With r2SCAN meta-GGA, we obtain for hexagonal antiperovskite Ba3BiN an electronic permittivity of 9.73.
Calculations on Sr2NiZrO6 (space group R-3, rhombohedral) with r2SCAN meta-GGA yield an energy above competing phases of 53 meV/atom.
With DFT (PBEsol), we obtain for Pt2ZnGa2Si (space group P-4m2, tetragonal) (wavelength: 532, thickness: 10) a least plasma energy over polarisations of 6.36 eV, a reflectance at 532 nm of 59 %, a plasmonic quality −ε1/ε2 at 532 nm of 0.89, a lightness L* of 84, a redness a* of 3 and a yellowness b* of 25.
Calculations on PbHgP2Se6 (space group P21) with r2SCANh yield a formation energy of -0.3 eV per atom.